Calculated properties

[G0W0@ωB97X-D3(BJ)//ωB97X-D3(BJ)] gaseous PtCl2(cod), name: dichloro(1,5-cyclooctadiene)platinum (remark: not checked against measurements): vertical ionization energy from occupied level 1 (counted from the HOMO, degenerate levels as one) = 9.2 eV, vertical ionization energy from occupied level 2 (counted from the HOMO, degenerate levels as one) = 9.6 eV, vertical ionization energy from occupied level 3 (counted from the HOMO, degenerate levels as one) = 9.7 eV, vertical ionization energy from occupied level 4 (counted from the HOMO, degenerate levels as one) = 9.8 eV, vertical ionization energy from occupied level 5 (counted from the HOMO, degenerate levels as one) = 10.6 eV, vertical ionization energy from occupied level 6 (counted from the HOMO, degenerate levels as one) = 10.9 eV
[G0W0@ωB97X-D3(BJ)//ωB97X-D3(BJ)] gaseous Ru(EtCp)Me, name: (ethylcyclopentadienyl)(methyl)ruthenium (remark: not checked against measurements): vertical ionization energy from occupied level 1 (counted from the HOMO, degenerate levels as one) = 7.1 eV, vertical ionization energy from occupied level 2 (counted from the HOMO, degenerate levels as one) = 7.5 eV, vertical ionization energy from occupied level 3 (counted from the HOMO, degenerate levels as one) = 8.7 eV, vertical ionization energy from occupied level 4 (counted from the HOMO, degenerate levels as one) = 9.9 eV, vertical ionization energy from occupied level 5 (counted from the HOMO, degenerate levels as one) = 10.1 eV, vertical ionization energy from occupied level 6 (counted from the HOMO, degenerate levels as one) = 12.3 eV
[G0W0@ωB97X-D3(BJ)//ωB97X-D3(BJ)] gaseous LuH2, name: lutetium dihydride (remark: not checked against measurements): vertical ionization energy from occupied level 1 (counted from the HOMO, degenerate levels as one) = 6.6 eV, vertical ionization energy from occupied level 2 (counted from the HOMO, degenerate levels as one) = 9.4 eV, vertical ionization energy from occupied level 3 (counted from the HOMO, degenerate levels as one) = 9.7 eV, vertical ionization energy from occupied level 4 (counted from the HOMO, degenerate levels as one) = 10.5 eV, vertical ionization energy from occupied level 5 (counted from the HOMO, degenerate levels as one) = 10.8 eV, vertical ionization energy from occupied level 6 (counted from the HOMO, degenerate levels as one) = 16.7 eV
[G0W0@ωB97X-D3(BJ)//ωB97X-D3(BJ)] gaseous Y(SiH3)3, name: tris(silyl)yttrium (remark: not checked against measurements): vertical ionization energy from occupied level 1 (counted from the HOMO, degenerate levels as one) = 8.7 eV, vertical ionization energy from occupied level 2 (counted from the HOMO, degenerate levels as one) = 9.8 eV, vertical ionization energy from occupied level 3 (counted from the HOMO, degenerate levels as one) = 12.0 eV, vertical ionization energy from occupied level 4 (counted from the HOMO, degenerate levels as one) = 17.1 eV, vertical ionization energy from occupied level 5 (counted from the HOMO, degenerate levels as one) = 33.5 eV, vertical ionization energy from occupied level 6 (counted from the HOMO, degenerate levels as one) = 34.3 eV
[G0W0@ωB97X-D3(BJ)//ωB97X-D3(BJ)] gaseous Se(NMe2)2, name: bis(dimethylamido)selenium: vertical ionization energy from occupied level 1 (counted from the HOMO, degenerate levels as one) = 8.3 eV, vertical ionization energy from occupied level 2 (counted from the HOMO, degenerate levels as one) = 8.5 eV, vertical ionization energy from occupied level 3 (counted from the HOMO, degenerate levels as one) = 9.5 eV, vertical ionization energy from occupied level 4 (counted from the HOMO, degenerate levels as one) = 11.5 eV, vertical ionization energy from occupied level 5 (counted from the HOMO, degenerate levels as one) = 13.2 eV, vertical ionization energy from occupied level 6 (counted from the HOMO, degenerate levels as one) = 13.7 eV
[G0W0@ωB97X-D3(BJ)//ωB97X-D3(BJ)] gaseous BeI, name: beryllium monoiodide (remark: not checked against measurements): vertical ionization energy from occupied level 1 (counted from the HOMO, degenerate levels as one) = 8.5 eV, vertical ionization energy from occupied level 2 (counted from the HOMO, degenerate levels as one) = 10.4 eV, vertical ionization energy from occupied level 3 (counted from the HOMO, degenerate levels as one) = 12.2 eV, vertical ionization energy from occupied level 4 (counted from the HOMO, degenerate levels as one) = 12.5 eV, vertical ionization energy from occupied level 5 (counted from the HOMO, degenerate levels as one) = 21.3 eV
[G0W0@ωB97X-D3(BJ)//ωB97X-D3(BJ)] gaseous WSCl3, name: trichlorosulfidotungsten (remark: not checked against measurements): vertical ionization energy from occupied level 1 (counted from the HOMO, degenerate levels as one) = 8.0 eV, vertical ionization energy from occupied level 2 (counted from the HOMO, degenerate levels as one) = 10.8 eV, vertical ionization energy from occupied level 3 (counted from the HOMO, degenerate levels as one) = 11.7 eV, vertical ionization energy from occupied level 4 (counted from the HOMO, degenerate levels as one) = 12.1 eV, vertical ionization energy from occupied level 5 (counted from the HOMO, degenerate levels as one) = 12.1 eV, vertical ionization energy from occupied level 6 (counted from the HOMO, degenerate levels as one) = 12.6 eV
[G0W0@ωB97X-D3(BJ)//ωB97X-D3(BJ)] gaseous RuF(CO)3, name: tricarbonylfluororuthenium (remark: not checked against measurements): vertical ionization energy from occupied level 1 (counted from the HOMO, degenerate levels as one) = 9.2 eV, vertical ionization energy from occupied level 2 (counted from the HOMO, degenerate levels as one) = 9.6 eV, vertical ionization energy from occupied level 3 (counted from the HOMO, degenerate levels as one) = 9.8 eV, vertical ionization energy from occupied level 4 (counted from the HOMO, degenerate levels as one) = 10.0 eV, vertical ionization energy from occupied level 5 (counted from the HOMO, degenerate levels as one) = 10.3 eV, vertical ionization energy from occupied level 6 (counted from the HOMO, degenerate levels as one) = 12.5 eV
[G0W0@ωB97X-D3(BJ)//ωB97X-D3(BJ)] gaseous MnCl(CO)3, name: tricarbonylchloromanganese (remark: not checked against measurements): vertical ionization energy from occupied level 1 (counted from the HOMO, degenerate levels as one) = 9.3 eV, vertical ionization energy from occupied level 2 (counted from the HOMO, degenerate levels as one) = 9.4 eV, vertical ionization energy from occupied level 3 (counted from the HOMO, degenerate levels as one) = 11.5 eV, vertical ionization energy from occupied level 4 (counted from the HOMO, degenerate levels as one) = 12.6 eV, vertical ionization energy from occupied level 5 (counted from the HOMO, degenerate levels as one) = 15.3 eV, vertical ionization energy from occupied level 6 (counted from the HOMO, degenerate levels as one) = 16.4 eV
[G0W0@ωB97X-D3(BJ)//ωB97X-D3(BJ)] gaseous GaFBr2, name: dibromofluorogallium: vertical ionization energy from occupied level 1 (counted from the HOMO, degenerate levels as one) = 11.5 eV
[G0W0@ωB97X-D3(BJ)//ωB97X-D3(BJ)] gaseous FeF2(CO)2, name: dicarbonyldifluoroiron (remark: not checked against measurements): vertical ionization energy from occupied level 1 (counted from the HOMO, degenerate levels as one) = 8.9 eV, vertical ionization energy from occupied level 2 (counted from the HOMO, degenerate levels as one) = 10.6 eV, vertical ionization energy from occupied level 3 (counted from the HOMO, degenerate levels as one) = 11.5 eV, vertical ionization energy from occupied level 4 (counted from the HOMO, degenerate levels as one) = 11.8 eV, vertical ionization energy from occupied level 5 (counted from the HOMO, degenerate levels as one) = 11.9 eV, vertical ionization energy from occupied level 6 (counted from the HOMO, degenerate levels as one) = 13.0 eV
[G0W0@ωB97X-D3(BJ)//ωB97X-D3(BJ)] gaseous ZrCl2(NMe2)2, name: dichlorobis(dimethylamido)zirconium (remark: not checked against measurements): vertical ionization energy from occupied level 1 (counted from the HOMO, degenerate levels as one) = 8.9 eV, vertical ionization energy from occupied level 2 (counted from the HOMO, degenerate levels as one) = 9.1 eV, vertical ionization energy from occupied level 3 (counted from the HOMO, degenerate levels as one) = 11.1 eV, vertical ionization energy from occupied level 4 (counted from the HOMO, degenerate levels as one) = 11.1 eV, vertical ionization energy from occupied level 5 (counted from the HOMO, degenerate levels as one) = 11.4 eV, vertical ionization energy from occupied level 6 (counted from the HOMO, degenerate levels as one) = 11.5 eV
[G0W0@ωB97X-D3(BJ)//ωB97X-D3(BJ)] gaseous AlH(NiPr2), name: (diisopropylamido)hydridoaluminium (remark: not checked against measurements): vertical ionization energy from occupied level 1 (counted from the HOMO, degenerate levels as one) = 7.6 eV, vertical ionization energy from occupied level 2 (counted from the HOMO, degenerate levels as one) = 8.4 eV, vertical ionization energy from occupied level 3 (counted from the HOMO, degenerate levels as one) = 10.8 eV, vertical ionization energy from occupied level 4 (counted from the HOMO, degenerate levels as one) = 11.1 eV, vertical ionization energy from occupied level 5 (counted from the HOMO, degenerate levels as one) = 11.6 eV, vertical ionization energy from occupied level 6 (counted from the HOMO, degenerate levels as one) = 11.8 eV
[G0W0@ωB97X-D3(BJ)//ωB97X-D3(BJ)] gaseous TiCl4, name: titanium tetrachloride (remark: not checked against measurements): vertical ionization energy from occupied level 1 (counted from the HOMO, degenerate levels as one) = 12.0 eV, vertical ionization energy from occupied level 2 (counted from the HOMO, degenerate levels as one) = 13.0 eV, vertical ionization energy from occupied level 3 (counted from the HOMO, degenerate levels as one) = 13.3 eV, vertical ionization energy from occupied level 4 (counted from the HOMO, degenerate levels as one) = 13.7 eV, vertical ionization energy from occupied level 5 (counted from the HOMO, degenerate levels as one) = 14.1 eV, vertical ionization energy from occupied level 6 (counted from the HOMO, degenerate levels as one) = 25.1 eV
[G0W0@ωB97X-D3(BJ)//ωB97X-D3(BJ)] gaseous In(NEtMe)3, name: tris(ethylmethylamido)indium: vertical ionization energy from occupied level 1 (counted from the HOMO, degenerate levels as one) = 7.5 eV
[G0W0@ωB97X-D3(BJ)//ωB97X-D3(BJ)] gaseous C2H, name: ethynyl radical (remark: not checked against measurements): vertical ionization energy from occupied level 1 (counted from the HOMO, degenerate levels as one) = 11.7 eV, vertical ionization energy from occupied level 2 (counted from the HOMO, degenerate levels as one) = 12.2 eV, vertical ionization energy from occupied level 3 (counted from the HOMO, degenerate levels as one) = 14.6 eV, vertical ionization energy from occupied level 4 (counted from the HOMO, degenerate levels as one) = 18.8 eV, vertical ionization energy from occupied level 5 (counted from the HOMO, degenerate levels as one) = 24.6 eV, vertical ionization energy from occupied level 6 (counted from the HOMO, degenerate levels as one) = 25.2 eV
[G0W0@ωB97X-D3(BJ)//ωB97X-D3(BJ)] gaseous Cu(OMe), name: methoxocopper (remark: not checked against measurements): vertical ionization energy from occupied level 1 (counted from the HOMO, degenerate levels as one) = 8.7 eV, vertical ionization energy from occupied level 2 (counted from the HOMO, degenerate levels as one) = 10.2 eV, vertical ionization energy from occupied level 3 (counted from the HOMO, degenerate levels as one) = 10.8 eV, vertical ionization energy from occupied level 4 (counted from the HOMO, degenerate levels as one) = 11.1 eV, vertical ionization energy from occupied level 5 (counted from the HOMO, degenerate levels as one) = 13.8 eV, vertical ionization energy from occupied level 6 (counted from the HOMO, degenerate levels as one) = 14.4 eV
[G0W0@ωB97X-D3(BJ)//ωB97X-D3(BJ)] gaseous CHClI2, name: chlorodiiodomethane: vertical ionization energy from occupied level 1 (counted from the HOMO, degenerate levels as one) = 9.6 eV, vertical ionization energy from occupied level 2 (counted from the HOMO, degenerate levels as one) = 10.1 eV, vertical ionization energy from occupied level 3 (counted from the HOMO, degenerate levels as one) = 10.5 eV, vertical ionization energy from occupied level 4 (counted from the HOMO, degenerate levels as one) = 11.5 eV, vertical ionization energy from occupied level 5 (counted from the HOMO, degenerate levels as one) = 11.9 eV, vertical ionization energy from occupied level 6 (counted from the HOMO, degenerate levels as one) = 14.3 eV
[G0W0@ωB97X-D3(BJ)//ωB97X-D3(BJ)] gaseous Se(iPr)Cl, name: chloro(isopropyl)selenium: vertical ionization energy from occupied level 1 (counted from the HOMO, degenerate levels as one) = 8.7 eV, vertical ionization energy from occupied level 2 (counted from the HOMO, degenerate levels as one) = 10.8 eV, vertical ionization energy from occupied level 3 (counted from the HOMO, degenerate levels as one) = 12.3 eV, vertical ionization energy from occupied level 4 (counted from the HOMO, degenerate levels as one) = 12.6 eV, vertical ionization energy from occupied level 5 (counted from the HOMO, degenerate levels as one) = 12.9 eV, vertical ionization energy from occupied level 6 (counted from the HOMO, degenerate levels as one) = 13.6 eV
[G0W0@ωB97X-D3(BJ)//ωB97X-D3(BJ)] gaseous MoO2MeCl, name: chloro(methyl)dioxomolybdenum (remark: not checked against measurements): vertical ionization energy from occupied level 1 (counted from the HOMO, degenerate levels as one) = 11.5 eV, vertical ionization energy from occupied level 2 (counted from the HOMO, degenerate levels as one) = 11.8 eV, vertical ionization energy from occupied level 3 (counted from the HOMO, degenerate levels as one) = 12.3 eV, vertical ionization energy from occupied level 4 (counted from the HOMO, degenerate levels as one) = 12.3 eV, vertical ionization energy from occupied level 5 (counted from the HOMO, degenerate levels as one) = 12.9 eV, vertical ionization energy from occupied level 6 (counted from the HOMO, degenerate levels as one) = 13.6 eV
[G0W0@ωB97X-D3(BJ)//ωB97X-D3(BJ)] gaseous La(OMe)2, name: dimethoxolanthanum (remark: not checked against measurements): vertical ionization energy from occupied level 1 (counted from the HOMO, degenerate levels as one) = 5.1 eV, vertical ionization energy from occupied level 2 (counted from the HOMO, degenerate levels as one) = 9.9 eV, vertical ionization energy from occupied level 3 (counted from the HOMO, degenerate levels as one) = 10.1 eV, vertical ionization energy from occupied level 4 (counted from the HOMO, degenerate levels as one) = 13.8 eV, vertical ionization energy from occupied level 5 (counted from the HOMO, degenerate levels as one) = 14.2 eV, vertical ionization energy from occupied level 6 (counted from the HOMO, degenerate levels as one) = 14.9 eV
[G0W0@ωB97X-D3(BJ)//ωB97X-D3(BJ)] gaseous V(NH2)2, name: diamidovanadium (remark: not checked against measurements): vertical ionization energy from occupied level 1 (counted from the HOMO, degenerate levels as one) = 7.3 eV, vertical ionization energy from occupied level 2 (counted from the HOMO, degenerate levels as one) = 8.0 eV, vertical ionization energy from occupied level 3 (counted from the HOMO, degenerate levels as one) = 9.2 eV, vertical ionization energy from occupied level 4 (counted from the HOMO, degenerate levels as one) = 9.4 eV, vertical ionization energy from occupied level 5 (counted from the HOMO, degenerate levels as one) = 12.0 eV, vertical ionization energy from occupied level 6 (counted from the HOMO, degenerate levels as one) = 13.1 eV
[G0W0@ωB97X-D3(BJ)//ωB97X-D3(BJ)] gaseous TiO(OH), name: hydroxooxotitanium (remark: not checked against measurements): vertical ionization energy from occupied level 1 (counted from the HOMO, degenerate levels as one) = 7.6 eV, vertical ionization energy from occupied level 2 (counted from the HOMO, degenerate levels as one) = 10.7 eV, vertical ionization energy from occupied level 3 (counted from the HOMO, degenerate levels as one) = 10.8 eV, vertical ionization energy from occupied level 4 (counted from the HOMO, degenerate levels as one) = 11.6 eV, vertical ionization energy from occupied level 5 (counted from the HOMO, degenerate levels as one) = 16.1 eV, vertical ionization energy from occupied level 6 (counted from the HOMO, degenerate levels as one) = 26.0 eV
[G0W0@ωB97X-D3(BJ)//ωB97X-D3(BJ)] gaseous Ir(OMe)2, name: dimethoxoiridium (remark: not checked against measurements; a ground state's spin is unsure): vertical ionization energy from occupied level 1 (counted from the HOMO, degenerate levels as one) = 8.1 eV, vertical ionization energy from occupied level 2 (counted from the HOMO, degenerate levels as one) = 8.2 eV, vertical ionization energy from occupied level 3 (counted from the HOMO, degenerate levels as one) = 8.4 eV, vertical ionization energy from occupied level 4 (counted from the HOMO, degenerate levels as one) = 8.4 eV, vertical ionization energy from occupied level 5 (counted from the HOMO, degenerate levels as one) = 8.9 eV, vertical ionization energy from occupied level 6 (counted from the HOMO, degenerate levels as one) = 11.2 eV
[G0W0@ωB97X-D3(BJ)//ωB97X-D3(BJ)] gaseous SiH(NMe2)3, name: tris(dimethylamino)silane (3DMAS): vertical ionization energy from occupied level 1 (counted from the HOMO, degenerate levels as one) = 8.0 eV, vertical ionization energy from occupied level 2 (counted from the HOMO, degenerate levels as one) = 8.5 eV, vertical ionization energy from occupied level 3 (counted from the HOMO, degenerate levels as one) = 9.1 eV, vertical ionization energy from occupied level 4 (counted from the HOMO, degenerate levels as one) = 11.9 eV, vertical ionization energy from occupied level 5 (counted from the HOMO, degenerate levels as one) = 12.2 eV, vertical ionization energy from occupied level 6 (counted from the HOMO, degenerate levels as one) = 12.9 eV
[G0W0@ωB97X-D3(BJ)//ωB97X-D3(BJ)] gaseous Mo(NH2)3, name: triamidomolybdenum (remark: not checked against measurements): vertical ionization energy from occupied level 1 (counted from the HOMO, degenerate levels as one) = 8.1 eV, vertical ionization energy from occupied level 2 (counted from the HOMO, degenerate levels as one) = 8.2 eV, vertical ionization energy from occupied level 3 (counted from the HOMO, degenerate levels as one) = 8.6 eV, vertical ionization energy from occupied level 4 (counted from the HOMO, degenerate levels as one) = 9.7 eV, vertical ionization energy from occupied level 5 (counted from the HOMO, degenerate levels as one) = 12.7 eV, vertical ionization energy from occupied level 6 (counted from the HOMO, degenerate levels as one) = 13.0 eV
[G0W0@ωB97X-D3(BJ)//ωB97X-D3(BJ)] gaseous PF2Cl, name: chlorodifluorophosphine: vertical ionization energy from occupied level 1 (counted from the HOMO, degenerate levels as one) = 11.4 eV, vertical ionization energy from occupied level 2 (counted from the HOMO, degenerate levels as one) = 12.9 eV, vertical ionization energy from occupied level 3 (counted from the HOMO, degenerate levels as one) = 15.8 eV, vertical ionization energy from occupied level 4 (counted from the HOMO, degenerate levels as one) = 16.1 eV, vertical ionization energy from occupied level 5 (counted from the HOMO, degenerate levels as one) = 16.8 eV, vertical ionization energy from occupied level 6 (counted from the HOMO, degenerate levels as one) = 18.1 eV
[G0W0@ωB97X-D3(BJ)//ωB97X-D3(BJ)] gaseous BiPh2, name: diphenylbismuth (remark: not checked against measurements): vertical ionization energy from occupied level 1 (counted from the HOMO, degenerate levels as one) = 7.1 eV, vertical ionization energy from occupied level 2 (counted from the HOMO, degenerate levels as one) = 8.9 eV, vertical ionization energy from occupied level 3 (counted from the HOMO, degenerate levels as one) = 9.1 eV, vertical ionization energy from occupied level 4 (counted from the HOMO, degenerate levels as one) = 9.3 eV, vertical ionization energy from occupied level 5 (counted from the HOMO, degenerate levels as one) = 9.5 eV, vertical ionization energy from occupied level 6 (counted from the HOMO, degenerate levels as one) = 10.0 eV
[G0W0@ωB97X-D3(BJ)//ωB97X-D3(BJ)] gaseous TaCl3(OiPr)2, name: trichlorodiisopropoxotantalum (remark: not checked against measurements): vertical ionization energy from occupied level 1 (counted from the HOMO, degenerate levels as one) = 10.5 eV, vertical ionization energy from occupied level 2 (counted from the HOMO, degenerate levels as one) = 10.9 eV, vertical ionization energy from occupied level 3 (counted from the HOMO, degenerate levels as one) = 11.0 eV, vertical ionization energy from occupied level 4 (counted from the HOMO, degenerate levels as one) = 11.1 eV, vertical ionization energy from occupied level 5 (counted from the HOMO, degenerate levels as one) = 11.3 eV, vertical ionization energy from occupied level 6 (counted from the HOMO, degenerate levels as one) = 11.8 eV
[G0W0@ωB97X-D3(BJ)//ωB97X-D3(BJ)] gaseous InF2(OH), name: difluoro(hydroxo)indium: vertical ionization energy from occupied level 1 (counted from the HOMO, degenerate levels as one) = 12.5 eV
[G0W0@ωB97X-D3(BJ)//ωB97X-D3(BJ)] gaseous HfH2F, name: fluorodihydridohafnium (remark: not checked against measurements; a structure keeps a stray imaginary mode): vertical ionization energy from occupied level 1 (counted from the HOMO, degenerate levels as one) = 7.8 eV, vertical ionization energy from occupied level 2 (counted from the HOMO, degenerate levels as one) = 10.6 eV, vertical ionization energy from occupied level 3 (counted from the HOMO, degenerate levels as one) = 11.8 eV, vertical ionization energy from occupied level 4 (counted from the HOMO, degenerate levels as one) = 15.3 eV, vertical ionization energy from occupied level 5 (counted from the HOMO, degenerate levels as one) = 15.8 eV, vertical ionization energy from occupied level 6 (counted from the HOMO, degenerate levels as one) = 35.5 eV
[G0W0@ωB97X-D3(BJ)//ωB97X-D3(BJ)] gaseous GaHF2, name: difluorohydridogallium: vertical ionization energy from occupied level 1 (counted from the HOMO, degenerate levels as one) = 13.5 eV